Relaxed structures from a DFT study of interstitial H near the interface of amorphous SiO2 on β-Ga2O3(-201)

They can include metastable forms and reference structures, such as a clean host or a free molecule. Learned potentials proposed many of the starting structures, and made any amorphous part.

A periodic cell (Ga120HO312Si66, charge +1), relaxed in HSE06:
499
Lattice="10.9108 10.5813 0 -10.2616 10.5813 0 0 0 27.0751" pbc="T T T"
Ga -6.478 6.849 0.299
Ga 4.104 6.854 0.308
Ga -2.264 11.193 0.368
Ga 8.321 11.195 0.368
Ga -0.322 2.915 0.657
Ga 1.756 4.787 0.697
Ga -0.002 13.497 0.655
Ga 2.079 15.365 0.687
O -0.808 1.136 0.844
O 3.508 5.189 0.846
O -0.484 11.717 0.846
O 3.831 15.767 0.842
O -4.764 7.195 0.917
O 5.819 7.198 0.925
O -2.536 9.42 0.907
O 8.045 9.422 0.91
O 1.427 3.05 1.12
O -1.613 6.552 1.058
O 1.75 13.63 1.115
O -1.292 17.136 1.052
O -8.193 10.922 1.214
O 2.398 10.922 1.221
Ga -4.205 8.857 1.326
O 0.179 8.906 1.278
Ga 6.378 8.86 1.335
O 0.499 19.486 1.269
O -7.545 8.018 1.379
O 3.042 8.017 1.401
O -3.32 12.239 1.407
O 7.272 12.236 1.419
O -4.293 4.494 1.475
O -5.445 10.129 1.531
O 5.139 10.13 1.55
O -6.145 12.982 1.488
O 4.442 12.98 1.491
O -3.973 15.08 1.479
O -1.512 3.878 1.596
O -1.195 14.462 1.591
O 0.838 5.998 1.706
O 1.158 16.578 1.693
Ga -5.709 14.691 2.22
Ga 4.878 14.692 2.214
Ga -3.145 3.253 2.304
Ga -4.005 6.124 2.338
Ga -1.551 8.486 2.285
Ga -10.11 10.682 2.273
Ga 0.472 10.683 2.281
Ga -4.943 11.814 2.334
Ga 5.645 11.817 2.34
Ga -2.827 13.83 2.299
Ga -3.688 16.707 2.345
Ga -1.229 19.069 2.281
Ga 1.487 7.566 2.438
Ga -7.061 9.63 2.408
Ga 3.522 9.629 2.425
Ga -7.787 12.698 2.407
Ga 2.797 12.698 2.404
Ga 1.811 18.149 2.415
Ga -0.893 5.486 2.544
Ga -0.576 16.069 2.535
O -3.387 8.026 2.98
O 7.194 8.034 2.99
O 0.784 1.546 3.307
O -8.879 9.331 3.325
O 1.711 9.333 3.345
O -1.062 10.08 3.267
O 9.527 10.08 3.265
O 1.105 12.132 3.307
O 2.974 3.703 3.4
O -5.515 5.7 3.386
O 5.072 5.703 3.401
O -0.549 7.309 3.427
O 3.296 14.285 3.395
O -0.229 17.889 3.414
O -2.632 5.346 3.459
O -6.784 11.343 3.46
O 3.797 11.347 3.469
O -4.481 13.472 3.461
O 6.109 13.471 3.463
O -2.311 15.938 3.461
O -3.898 10.704 3.642
O -2.057 2.301 3.669
O 0.131 4.402 3.747
O -6.053 8.561 3.676
O 4.528 8.566 3.705
O 6.684 10.711 3.66
O -1.739 12.879 3.661
O 0.447 14.987 3.738
O 2.318 6.557 3.809
O 2.638 17.142 3.789
Ga -0.357 2.703 4.198
Ga 1.844 4.838 4.239
Ga -2.232 11.206 4.172
Ga 8.358 11.208 4.166
Ga -0.043 13.289 4.19
Ga 2.161 15.425 4.221
Ga -6.547 6.896 4.253
Ga 4.042 6.895 4.278
Ga -4.397 9.069 4.254
Ga 6.186 9.075 4.268
Ga -9.034 9.427 5.216
Ga 1.557 9.433 5.238
Ga -2.802 5.235 5.297
Ga -0.638 7.332 5.292
Ga -6.842 11.526 5.301
Ga 3.737 11.535 5.305
Ga -4.664 13.67 5.267
Ga 5.927 13.673 5.265
Ga -2.488 15.818 5.297
Ga -0.321 17.907 5.275
O -7.368 9.851 5.847
O -3.3 3.565 5.876
O -1.116 5.662 5.9
O 1.038 7.786 5.871
O 3.225 9.864 5.885
O -5.165 12 5.877
O 5.414 12.006 5.888
O -2.981 14.15 5.871
O -0.803 16.248 5.899
O 1.35 18.366 5.854
O -3.993 6.425 6.027
O 6.585 6.425 6.045
O -1.848 8.518 6.005
O 8.732 8.514 5.99
O -10.194 10.622 6.016
O 0.383 10.625 6.018
O -0.483 2.814 6.075
O 1.692 4.923 6.106
O -6.734 7.041 6.098
O 3.862 7.045 6.126
O -4.564 9.174 6.079
O 6.02 9.19 6.103
O -2.367 11.307 6.051
O 8.22 11.304 6.053
O -7.992 12.727 6.091
O 2.586 12.73 6.098
O -0.171 13.405 6.067
O -5.812 14.843 6.096
O 4.775 14.844 6.088
O 2.005 15.508 6.089
Ga 9.413 10.038 7.01
Ga -1.196 10.05 7.032
Ga 0.711 1.567 7.077
Ga -2.274 2.468 7.069
Ga 2.904 3.675 7.115
Ga -0.066 4.554 7.104
Ga -5.529 5.812 7.081
Ga 5.054 5.8 7.111
Ga 2.094 6.68 7.092
Ga -3.381 7.937 7.093
Ga 7.212 7.924 7.092
Ga -6.351 8.815 7.114
Ga 4.247 8.822 7.143
Ga -4.166 10.953 7.123
Ga 6.433 10.958 7.108
Ga 1.005 12.158 7.066
Ga -1.967 13.053 7.075
Ga 3.214 14.276 7.097
Ga 0.243 15.136 7.098
Ga 2.411 17.262 7.071
O -1.092 1.227 8.086
O 3.283 5.427 8.127
O 0.545 6.094 8.125
O -5.138 7.563 8.083
O 5.453 7.587 8.12
O -7.904 8.212 8.1
O 2.697 8.221 8.129
O -2.975 9.689 8.079
O 7.643 9.677 8.063
O -5.735 10.369 8.11
O -0.772 11.816 8.089
O 3.599 16.009 8.107
O 0.872 16.666 8.12
O 1.109 3.321 8.157
O -1.629 3.956 8.164
O 4.88 10.407 8.184
O -3.49 12.473 8.165
O 7.088 12.471 8.172
O 1.418 13.907 8.151
O -1.313 14.548 8.162
O -4.481 4.754 8.316
O -2.333 6.83 8.294
O -0.179 8.964 8.256
O -8.567 11.08 8.336
O 1.992 11.081 8.32
O -4.164 15.323 8.339
O -2.007 17.418 8.312
O 0.146 19.54 8.261
O -6.342 13.206 8.388
O 4.232 13.231 8.381
Ga -0.642 7.286 8.823
Ga -0.302 17.855 8.83
Ga -2.796 5.161 8.894
Ga -9.071 9.397 8.86
Ga 1.504 9.397 8.859
Ga 3.636 11.579 8.937
Ga 5.919 13.692 8.931
Ga -2.481 15.743 8.913
Ga -6.884 11.535 8.972
Ga -4.662 13.658 8.967
Ga -1.214 1.359 9.92
Ga -5.309 7.671 9.939
Ga 7.612 9.685 9.903
Ga -3.158 9.817 9.944
Ga -0.915 11.916 9.931
Ga 0.982 3.424 10.026
Ga 3.144 5.529 9.977
Ga 5.269 7.694 9.981
H 5.855 11.157 9.969
Ga 1.263 14.016 10.02
Ga 3.442 16.109 9.953
O -5.773 5.969 10.447
O -3.59 8.087 10.402
O 7.005 8.071 10.432
O -1.436 10.243 10.403
O 9.228 10.258 10.432
O 4.826 5.991 10.486
O 0.421 1.787 10.597
O 2.648 3.887 10.617
O 0.743 12.354 10.569
O 2.949 14.458 10.591
O -0.754 7.307 10.681
O -6.383 8.911 10.681
O 1.324 9.429 10.698
O 6.435 10.925 10.703
O -0.427 17.881 10.688
O 1.666 19.987 10.699
O -2.918 5.187 10.772
O 2.045 6.777 10.763
O 4.218 8.942 10.769
O -4.278 10.942 10.821
O -7.11 11.726 10.788
O 3.504 11.704 10.779
O -4.631 13.827 10.826
O 5.946 13.803 10.809
O -2.586 15.779 10.791
O 2.36 17.345 10.767
O -0.2 4.586 10.906
O 0.1 15.153 10.94
O -1.941 12.862 11.269
O 8.653 12.881 11.255
Ga -2.607 7.034 11.602
Ga -0.371 9.167 11.601
Ga -2.261 17.593 11.628
Ga 0.011 19.737 11.643
Ga 0.513 6.185 11.681
Ga -7.86 8.359 11.736
Ga 0.836 16.753 11.694
Ga 2.676 8.355 11.76
Ga -4.521 15.506 11.809
Ga 6.044 15.52 11.768
Ga -1.765 4.147 11.941
Ga -8.746 11.28 11.911
Ga 1.779 11.284 11.891
Ga -5.907 10.447 11.954
Ga -3.838 12.419 11.969
Ga -6.71 13.384 12.02
Ga 3.858 13.373 11.97
Ga -1.489 14.705 11.991
Ga 4.573 10.416 12.099
Ga 6.787 12.544 12.079
O 8.653 8.657 12.441
O -1.936 8.635 12.461
O -4.216 6.456 12.619
O 6.378 6.474 12.636
O 0.102 10.748 12.63
O -7.628 9.992 12.684
O 2.869 9.999 12.731
O 10.735 10.749 12.655
O 5.103 12.129 12.73
O 4.202 4.426 12.836
O 0.701 7.854 12.827
O -5.496 12.167 12.776
O 4.527 14.974 12.809
O 1.015 18.424 12.844
O 1.938 2.309 12.929
O -1.624 5.928 12.927
Ga -1.151 11.984 12.94
Ga 9.478 11.991 12.899
O 2.265 12.877 12.907
O 1.428 5.159 13.008
O -6.923 7.255 12.997
O 3.655 7.287 13.019
O 1.76 15.722 13.01
O -1.289 16.521 12.962
O -4.882 9.357 13.176
O 5.716 9.377 13.201
O 7.267 14.202 13.18
O -3.279 14.266 13.175
O -0.892 3.108 13.321
O -2.787 11.312 13.34
O 7.82 11.314 13.273
O -0.563 13.67 13.341
Ga -3.109 9.499 13.533
Ga 7.503 9.501 13.547
Ga 3.098 5.684 13.605
Ga 3.432 16.241 13.594
Ga 0.851 3.542 13.733
Ga -5.196 7.624 13.719
Ga 5.395 7.624 13.728
Ga 1.177 14.107 13.729
Si -2.186 6.546 14.402
Si -1.85 17.142 14.433
O -3.205 7.823 14.511
O 7.397 7.849 14.523
Si 0.543 7.869 14.461
Si 0.878 18.448 14.478
Si -3.618 3.831 14.836
Si -3.287 14.44 14.831
O 0.828 9.368 14.945
O -0.819 7.188 15.023
O 1.176 19.949 14.951
O -2.808 5.218 15.129
O 1.655 6.856 15.058
O 1.986 17.425 15.06
O -0.488 17.79 15.057
O -2.482 15.829 15.168
O 0.741 4.189 15.438
O -5.757 7.236 15.402
O 4.84 7.24 15.408
O 1.075 14.753 15.437
O -2.62 13.123 15.518
O 7.964 13.095 15.512
O -4.777 14.544 15.494
O 5.807 14.521 15.503
O 3.138 5.152 15.642
O -1.019 10.978 15.624
O 9.564 10.956 15.627
O 3.468 15.72 15.634
Si 1.499 5.492 15.949
Si 1.828 16.06 15.947
Si -10.111 10.432 16.1
Si 0.467 10.433 16.1
O 1.13 1.139 16.289
O 1.462 11.709 16.295
Si 4.17 4.087 16.406
Si -2.175 11.847 16.399
Si 8.417 11.83 16.407
O -7.048 13.375 16.426
O 3.537 13.367 16.433
Si 4.492 14.66 16.413
Si -5.733 8.028 16.763
Si 4.856 8.027 16.773
O -6.685 9.363 16.836
O 3.907 9.364 16.841
O -3.418 10.931 16.895
O 7.167 10.923 16.902
O -4.21 8.483 17.143
O 6.38 8.477 17.155
Si -8.159 12.578 17.293
Si 2.426 12.571 17.302
O 0.941 5.929 17.369
O 0.496 9.545 17.434
O 1.268 16.495 17.367
O 0.83 20.131 17.436
O -1.378 12.306 17.713
O 9.213 12.301 17.715
O 4.481 4.572 17.923
O 4.802 15.153 17.925
O -6.337 7.135 17.991
O 4.247 7.135 17.996
Si -3.847 9.793 18.006
Si 6.739 9.787 18.018
O -2.516 4.133 18.184
O -7.251 11.625 18.197
O 3.342 11.625 18.207
O -2.19 14.718 18.188
O 1.279 2.934 18.328
Si -6.786 10.102 18.286
Si 3.8 10.1 18.293
O 1.602 13.508 18.336
O -1.452 6.408 18.698
O -1.126 16.991 18.7
Si -5.721 5.901 18.811
Si 4.864 5.898 18.813
O -4.121 6.117 18.812
Si 0.167 6.262 18.754
O -5.236 10.127 18.824
O 5.349 10.12 18.834
O -3.798 16.701 18.817
Si 0.494 16.839 18.75
Si -2.158 2.723 18.875
Si 0.981 9.199 18.937
Si -1.837 13.306 18.874
Si 1.314 19.777 18.937
O -2.607 9.531 19.022
O 7.982 9.53 19.029
Si -2.697 5.455 19.104
O -8.01 9.437 19.139
O 2.569 9.437 19.137
Si -2.372 16.039 19.107
O 0.74 7.652 19.288
O 1.073 18.227 19.279
O -3.203 12.773 19.569
O 7.388 12.769 19.571
Si 0.609 3.44 19.725
O 0.537 5.051 19.733
Si 0.928 14.018 19.731
O 0.86 15.629 19.734
O -0.048 10.089 19.829
O 0.283 20.662 19.832
O -0.886 2.833 19.855
O -0.566 13.412 19.858
O 4.294 5.88 20.324
Si -1.594 9.795 20.268
Si 8.999 9.793 20.272
O 4.622 16.464 20.323
O -2.694 4.965 20.642
O -2.371 15.55 20.646
O 1.393 3.053 21.055
O -2.159 11.034 21.113
O 8.441 11.036 21.114
Si -3.326 12.131 21.062
Si 7.27 12.129 21.067
O 1.709 13.636 21.065
O -1.492 8.558 21.308
O 5.828 11.444 21.304
O -4.772 11.452 21.293
O -1.17 19.136 21.31
O -7.273 10.275 21.725
O 3.324 10.271 21.725
Si 4.384 5.581 21.933
Si 4.714 16.163 21.931
Si -3.29 4.349 22.022
Si -2.97 14.929 22.023
O 3.865 12.874 22.135
O -2.944 13.312 22.088
O 7.65 13.313 22.09
Si -6.132 11.394 22.164
Si 4.46 11.394 22.165
O -6.727 12.873 22.156
O -4.533 15.3 22.16
O 6.058 15.3 22.158
Si 2.332 3.332 22.333
O 3.024 4.789 22.335
Si 2.663 13.912 22.332
O 3.355 15.369 22.333
O 0.884 8.793 22.529
O 1.201 19.374 22.535
Si -0.761 8.657 22.759
Si -8.429 9.777 22.814
Si 2.163 9.778 22.811
Si -0.443 19.236 22.763
O -6.073 6.867 22.911
O 4.507 6.866 22.915
O -2.324 4.923 23.17
O -2.006 15.501 23.173
O -9.074 11.168 23.286
O 1.517 11.171 23.276
O -1.3 10.002 23.502
O 9.274 9.999 23.502
O -1.263 7.345 23.563
O -0.946 17.923 23.566
O 1.469 3.093 23.709
O -5.73 11.1 23.699
O 4.846 11.115 23.708
O 1.814 13.67 23.715
O -7.536 9.187 24.019
O 3.049 9.194 24.025
Si -2.317 6.228 24.123
Si -2 16.806 24.125
O -3.851 6.655 24.24
O 6.728 6.651 24.244
Si 0.924 1.719 24.38
Si -5.365 7.181 24.369
Si 5.217 7.186 24.369
Si 1.262 12.296 24.381
O -5.07 8.765 24.632
O 5.521 8.771 24.613
Si -6.197 9.889 24.639
Si 4.392 9.893 24.641
O -0.653 1.599 24.731
O -0.315 12.181 24.735
Si -1.254 10.832 24.885
Si 9.319 10.833 24.884
O -1.872 5.814 25.603
O -6.292 6.678 25.576
O 4.291 6.697 25.583
O -2.569 11.324 25.649
O -1.553 16.391 25.604
O 8.006 11.326 25.651
O -8.587 12.005 25.8
O 2.014 11.991 25.798
O -0.66 9.715 25.921
O 9.909 9.714 25.921
O 4.084 10.443 26.133
O -6.514 10.455 26.123
O 0.224 7.241 26.317
O -8.8 9.381 26.327
O 1.8 9.37 26.341
O 0.545 17.823 26.307
O 0.117 4.65 26.724
Si 0.365 8.789 26.702
Si -8.01 10.749 26.659
Si 2.587 10.741 26.667
O 0.438 15.229 26.718
Si 0.681 19.372 26.693
Si -0.807 6.053 26.768
Si -0.484 16.634 26.764

A periodic cell (Ga120HO312Si66, net moment 1 μB), relaxed in HSE06:
499
Lattice="10.9108 10.5813 0 -10.2616 10.5813 0 0 0 27.0751" pbc="T T T"
Ga -6.478 6.84 0.307
Ga 4.104 6.845 0.302
Ga -2.267 11.186 0.375
Ga 8.319 11.18 0.367
Ga -0.326 2.904 0.657
Ga 1.755 4.776 0.69
Ga -0.001 13.487 0.661
Ga 2.083 15.354 0.693
O -0.81 1.124 0.835
O 3.507 5.177 0.832
O -0.484 11.707 0.844
O 3.835 15.755 0.841
O -4.762 7.185 0.919
O 5.818 7.185 0.917
O -2.54 9.411 0.909
O 8.042 9.404 0.892
O 1.426 3.04 1.111
O -1.615 6.543 1.052
O 1.751 13.619 1.116
O -1.283 17.138 1.052
O -8.192 10.916 1.211
O 2.391 10.915 1.216
Ga -4.208 8.849 1.337
Ga 6.375 8.849 1.334
O 0.174 8.897 1.27
O 0.506 19.475 1.256
O -7.544 8.008 1.378
O 3.035 8.01 1.379
O -3.32 12.233 1.412
O 7.266 12.225 1.409
O -4.296 4.484 1.475
O -5.448 10.12 1.536
O 5.13 10.118 1.524
O -6.143 12.967 1.483
O 4.44 12.97 1.488
O -3.97 15.067 1.472
O -1.517 3.869 1.593
O -1.195 14.459 1.584
O 0.833 5.989 1.695
O 1.155 16.573 1.682
Ga -5.705 14.677 2.212
Ga 4.879 14.678 2.223
Ga -4.009 6.113 2.341
Ga -1.555 8.479 2.287
Ga -10.108 10.663 2.267
Ga 0.474 10.672 2.281
Ga -4.941 11.805 2.342
Ga 5.637 11.8 2.334
Ga -2.823 13.826 2.308
Ga 7.759 13.82 2.302
Ga -3.688 16.695 2.341
Ga -1.224 19.034 2.254
Ga 1.486 7.559 2.424
Ga -7.061 9.616 2.418
Ga 3.522 9.618 2.418
Ga -7.787 12.682 2.399
Ga 2.797 12.687 2.41
Ga 1.817 18.131 2.422
Ga -0.9 5.479 2.541
Ga -0.571 16.056 2.545
O -3.388 8.017 2.984
O 7.199 8.009 2.974
O 9.524 10.054 3.231
O 0.778 1.538 3.291
O -8.874 9.313 3.318
O 1.704 9.319 3.33
O -1.061 10.069 3.265
O 1.108 12.119 3.307
O 2.974 3.689 3.383
O -5.513 5.688 3.392
O 5.067 5.687 3.386
O -0.559 7.295 3.422
O 3.299 14.271 3.396
O -0.226 17.871 3.415
O -2.636 5.336 3.459
O -6.789 11.334 3.464
O 3.798 11.331 3.461
O -4.481 13.46 3.461
O 6.108 13.457 3.463
O -2.312 15.912 3.455
O -3.895 10.691 3.641
O 6.683 10.676 3.617
O -2.059 2.278 3.655
O 0.13 4.392 3.738
O -6.048 8.542 3.675
O 4.538 8.541 3.673
O -1.728 12.865 3.655
O 0.462 14.966 3.729
O 2.321 6.545 3.784
O 2.648 17.115 3.782
Ga 8.355 11.175 4.126
Ga -0.363 2.691 4.184
Ga 1.847 4.83 4.212
Ga -2.229 11.196 4.177
Ga -0.035 13.274 4.204
Ga 2.169 15.404 4.244
Ga -6.544 6.881 4.269
Ga 4.043 6.881 4.267
Ga 6.192 9.048 4.26
Ga -4.399 9.061 4.263
Ga -9.031 9.405 5.216
Ga 1.541 9.417 5.228
Ga -2.82 5.228 5.297
Ga -0.655 7.324 5.291
Ga -6.856 11.515 5.312
Ga 3.732 11.511 5.307
Ga -4.664 13.654 5.271
Ga 5.914 13.652 5.273
Ga -2.487 15.805 5.299
Ga -0.323 17.894 5.284
O 1.029 7.763 5.846
O -7.362 9.831 5.841
O 3.216 9.83 5.842
O 1.359 18.339 5.843
O -3.301 3.552 5.87
O -1.13 5.649 5.9
O -5.172 11.984 5.875
O 5.417 11.974 5.864
O -2.976 14.13 5.861
O -0.794 16.222 5.883
O -4.006 6.409 6.04
O 6.582 6.411 6.027
O -1.862 8.509 5.998
O 8.73 8.498 5.993
O -10.195 10.608 5.969
O 0.38 10.61 6.02
O 8.203 11.26 5.997
O -0.512 2.841 6.063
O 1.702 4.911 6.08
O -6.739 7.026 6.109
O 3.849 7.021 6.108
O -4.572 9.163 6.084
O 6.015 9.155 6.079
O -2.368 11.295 6.051
O -8.012 12.72 6.093
O 2.586 12.714 6.093
O -0.163 13.386 6.073
O -5.818 14.826 6.09
O 4.763 14.826 6.088
O 2.009 15.488 6.103
Ga 0 4.561 7.024
Ga -1.198 10.039 7.04
Ga 9.407 10.023 7.019
Ga 8.607 12.934 6.965
Ga 0.69 1.535 7.08
Ga 2.907 3.657 7.126
Ga -5.553 5.792 7.098
Ga 5.057 5.786 7.103
Ga 2.094 6.676 7.087
Ga -3.397 7.937 7.098
Ga 7.202 7.92 7.106
Ga -6.362 8.803 7.133
Ga 4.231 8.796 7.121
Ga -4.173 10.944 7.134
Ga 6.401 10.919 7.123
Ga 1.022 12.137 7.086
Ga -1.962 13.038 7.076
Ga 3.219 14.244 7.128
Ga 0.247 15.121 7.109
Ga 2.401 17.247 7.093
O -1.076 1.181 7.99
O 3.264 5.405 8.118
O 0.531 6.084 8.097
O -5.145 7.548 8.102
O 5.442 7.545 8.089
O -7.914 8.204 8.106
O 2.678 8.204 8.103
O -2.977 9.681 8.082
O 7.611 9.677 8.072
O -5.739 10.358 8.115
O 4.839 10.352 8.109
O -0.767 11.798 8.088
O 7.096 12.459 8.118
O 3.595 15.993 8.124
O 0.855 16.659 8.118
O 1.06 3.321 8.162
O -1.694 4.025 8.182
O -0.177 8.942 8.247
O -3.493 12.462 8.158
O 1.427 13.893 8.161
O -1.314 14.529 8.158
O 0.153 19.52 8.241
O -4.512 4.714 8.318
O -2.338 6.833 8.286
O -8.556 11.061 8.324
O 2.021 11.065 8.326
O -4.162 15.298 8.319
O -2.011 17.389 8.285
O -6.345 13.19 8.387
O 4.253 13.186 8.383
Ga -0.64 7.272 8.838
Ga -0.324 17.855 8.83
H -1.363 3.471 8.947
Ga -9.084 9.393 8.872
Ga 1.506 9.39 8.859
Ga -2.484 15.726 8.906
Ga -2.928 5.264 8.979
Ga -6.888 11.522 8.99
Ga 3.695 11.525 8.975
Ga -4.664 13.645 8.968
Ga 5.933 13.626 8.979
Ga -1.249 1.45 9.927
Ga -0.905 11.909 9.933
Ga 3.119 5.506 9.977
Ga -5.324 7.67 9.971
Ga 5.279 7.666 9.955
Ga -3.151 9.805 9.956
Ga 7.462 9.832 9.95
Ga 1.28 14.004 10.039
Ga 3.463 16.096 9.983
Ga 0.933 3.376 10.075
O -3.591 8.074 10.399
O 7.003 8.096 10.382
O -1.426 10.235 10.398
O 9.171 10.314 10.389
O -5.755 5.96 10.477
O 4.814 5.963 10.458
O 0.464 1.704 10.63
O 2.616 3.864 10.617
O 0.744 12.348 10.579
O 2.961 14.45 10.612
O -0.768 7.286 10.689
O -6.405 8.914 10.693
O 4.186 8.904 10.679
O 1.314 9.397 10.69
O -0.445 17.883 10.678
O 1.632 19.97 10.701
O -2.931 5.21 10.824
O 2.023 6.749 10.77
O -4.269 10.934 10.827
O 6.31 10.934 10.824
O -7.082 11.721 10.802
O 3.474 11.716 10.788
O -4.627 13.817 10.82
O 5.953 13.82 10.834
O -2.595 15.778 10.777
O 2.361 17.335 10.771
O 0.101 15.155 10.931
O -0.246 4.548 10.982
O -1.937 12.862 11.26
O 8.586 12.866 11.453
Ga -2.622 7.043 11.648
Ga -0.363 9.161 11.609
Ga -2.284 17.625 11.597
Ga -0.055 19.792 11.599
Ga 0.494 6.164 11.701
Ga -7.904 8.369 11.744
Ga 2.698 8.357 11.733
Ga 0.816 16.771 11.686
Ga -4.524 15.503 11.791
Ga 6.058 15.501 11.846
Ga 4.667 10.438 11.948
Ga 1.817 11.278 11.909
Ga -5.925 10.457 11.954
Ga -8.784 11.284 11.961
Ga -3.836 12.417 11.972
Ga 6.751 12.394 11.993
Ga -6.72 13.37 12.021
Ga 3.87 13.374 12.014
Ga -1.488 14.718 11.98
Ga -1.836 4.12 12.076
O 8.63 8.663 12.433
O -1.948 8.657 12.456
O -4.242 6.501 12.639
O 6.363 6.477 12.609
O 0.12 10.746 12.63
O -7.649 10.001 12.691
O 2.939 9.992 12.675
O 10.691 10.739 12.687
O 4.2 4.416 12.822
O 0.681 7.852 12.838
O -5.49 12.169 12.787
O 5.084 12.161 12.78
O 4.505 14.998 12.844
O 1.008 18.441 12.833
Ga -1.135 11.989 12.913
O 2.253 12.885 12.926
O -1.301 16.53 12.938
O 1.946 2.308 12.967
O 1.417 5.151 13.037
O -1.643 5.955 12.987
O -6.951 7.287 13.014
O 3.643 7.271 13.002
Ga 9.429 11.974 13.012
O 1.735 15.738 13.013
O -3.629 3.767 13.23
O -4.893 9.383 13.185
O 5.693 9.358 13.17
O -3.281 14.265 13.166
O -2.772 11.326 13.341
O -0.572 13.68 13.337
O -0.888 3.09 13.426
O 7.786 11.297 13.438
Ga -3.116 9.52 13.537
Ga 7.468 9.496 13.548
Ga 3.096 5.67 13.586
Ga 3.403 16.268 13.59
Ga 5.375 7.629 13.707
Ga -5.226 7.656 13.726
Ga 1.166 14.119 13.731
Ga 0.851 3.533 13.774
Si -1.855 17.146 14.411
Si -2.184 6.596 14.457
O 7.38 7.835 14.515
O -3.202 7.875 14.538
Si 0.552 7.89 14.471
Si 0.868 18.465 14.462
Si -3.279 14.444 14.819
Si -3.611 3.912 14.877
O 0.858 9.392 14.947
O -0.497 17.801 15.038
O 1.173 19.957 14.965
O 1.657 6.873 15.07
O -0.814 7.245 15.064
O 1.972 17.439 15.057
O -2.8 5.293 15.227
O -2.469 15.827 15.155
O -5.763 7.265 15.415
O 4.831 7.262 15.401
O 1.068 14.766 15.443
O 0.765 4.197 15.481
O -2.616 13.13 15.518
O -4.767 14.555 15.491
O 5.811 14.582 15.543
O 3.152 5.171 15.647
O -1.01 10.981 15.64
O 9.588 11.014 15.628
O 7.966 13.165 15.55
O 3.455 15.746 15.662
Si 1.816 16.078 15.948
Si 1.516 5.513 15.962
Si 0.481 10.445 16.104
Si -10.103 10.457 16.1
O 1.157 1.151 16.293
O 1.465 11.728 16.309
Si 4.184 4.108 16.405
Si -2.167 11.859 16.399
Si 8.419 11.872 16.398
O -7.03 13.393 16.439
O 3.547 13.386 16.45
Si 4.485 14.693 16.432
Si -5.734 8.053 16.776
Si 4.857 8.052 16.761
O 3.907 9.389 16.841
O -6.681 9.391 16.85
O -3.413 10.95 16.903
O 7.18 10.949 16.898
O 6.38 8.503 17.145
O -4.21 8.501 17.16
Si -8.147 12.6 17.299
Si 2.432 12.592 17.31
O 0.964 5.957 17.387
O 0.512 9.553 17.438
O 1.253 16.517 17.368
O 0.825 20.167 17.446
O -1.376 12.329 17.715
O 9.213 12.317 17.723
O 4.499 4.596 17.922
O -6.336 7.164 18.009
O 4.255 7.161 17.994
Si -3.844 9.814 18.013
Si 6.746 9.812 18.005
O 4.785 15.176 17.953
O -2.515 4.151 18.195
O 3.335 11.642 18.224
O -7.241 11.655 18.217
O -2.194 14.744 18.192
O 1.283 2.951 18.334
Si -6.782 10.13 18.299
Si 3.805 10.119 18.294
O 1.607 13.532 18.344
O -1.447 6.424 18.708
O -1.124 17.016 18.713
Si -5.724 5.926 18.824
Si 4.87 5.925 18.809
O -4.123 6.136 18.825
Si 0.174 6.28 18.762
O 5.358 10.146 18.828
O -5.231 10.151 18.837
O -3.793 16.734 18.831
Si 0.495 16.864 18.754
Si -2.157 2.739 18.878
Si 0.993 9.212 18.941
Si -1.836 13.33 18.872
Si 1.314 19.805 18.94
O 7.984 9.546 19.025
O -2.601 9.552 19.027
Si -2.696 5.474 19.11
O 2.581 9.446 19.143
O -8.011 9.466 19.147
Si -2.37 16.064 19.113
O 0.741 7.669 19.308
O 1.077 18.253 19.28
O -3.199 12.794 19.573
O 7.388 12.787 19.576
Si 0.609 3.455 19.728
O 0.538 5.066 19.743
Si 0.93 14.044 19.732
O 0.865 15.656 19.741
O -0.037 10.106 19.832
O 0.283 20.683 19.844
O -0.886 2.849 19.862
O -0.566 13.441 19.858
O 4.295 5.896 20.322
Si -1.583 9.814 20.267
Si 8.996 9.806 20.27
O 4.621 16.491 20.338
O -2.696 4.984 20.65
O -2.367 15.569 20.651
O 1.395 3.065 21.059
O 8.428 11.042 21.118
O -2.145 11.054 21.114
Si -3.315 12.148 21.064
Si 7.265 12.142 21.066
O 1.705 13.658 21.07
O -1.492 8.574 21.306
O -4.759 11.465 21.3
O 5.818 11.465 21.3
O -1.166 19.146 21.306
O -7.26 10.286 21.725
O 3.317 10.287 21.724
Si 4.389 5.594 21.928
Si 4.712 16.177 21.941
Si -3.293 4.359 22.024
Si -2.965 14.944 22.024
O 3.856 12.887 22.149
O -2.936 13.328 22.093
O 7.645 13.324 22.093
Si -6.122 11.405 22.166
Si 4.454 11.408 22.165
O -6.72 12.884 22.156
O -4.529 15.311 22.159
O 6.055 15.31 22.166
Si 2.338 3.342 22.333
O 3.031 4.799 22.335
Si 2.656 13.927 22.34
O 3.353 15.382 22.345
O 0.88 8.804 22.529
O 1.211 19.382 22.53
Si -0.765 8.667 22.757
Si -8.42 9.787 22.809
Si 2.159 9.789 22.81
Si -0.435 19.245 22.756
O -6.072 6.879 22.922
O 4.515 6.877 22.911
O -2.325 4.927 23.173
O -2.001 15.512 23.177
O -9.068 11.178 23.277
O 1.514 11.18 23.28
O -1.307 10.008 23.501
O 9.285 10.008 23.494
O -1.264 7.351 23.559
O -0.937 17.933 23.563
O 1.479 3.099 23.712
O -5.722 11.111 23.702
O 4.848 11.118 23.703
O 1.802 13.681 23.72
O -7.529 9.2 24.017
O 3.049 9.199 24.016
Si -2.315 6.233 24.124
Si -1.991 16.817 24.128
O -3.848 6.663 24.244
O 6.737 6.666 24.245
Si 0.932 1.723 24.379
Si -5.362 7.19 24.376
Si 5.222 7.193 24.368
Si 1.253 12.304 24.385
O -5.064 8.773 24.634
O 5.519 8.778 24.618
Si -6.189 9.899 24.64
Si 4.389 9.899 24.638
O -0.644 1.602 24.731
O -0.323 12.181 24.738
Si -1.261 10.832 24.889
Si 9.331 10.832 24.882
O -1.868 5.815 25.6
O -6.287 6.684 25.582
O 4.295 6.693 25.575
O 8.015 11.32 25.647
O -1.543 16.4 25.605
O -2.575 11.322 25.655
O -8.577 12.001 25.795
O 2.006 12 25.8
O -0.672 9.705 25.916
O 9.925 9.707 25.907
O -6.505 10.46 26.125
O 4.074 10.454 26.125
O 0.227 7.236 26.311
O -8.787 9.377 26.32
O 1.789 9.377 26.327
O 0.559 17.816 26.299
O 0.115 4.641 26.717
Si 0.36 8.785 26.696
Si -8.003 10.747 26.659
Si 2.578 10.744 26.664
O 0.443 15.221 26.715
Si 0.695 19.365 26.684
Si -0.803 6.047 26.767
Si -0.471 16.63 26.767
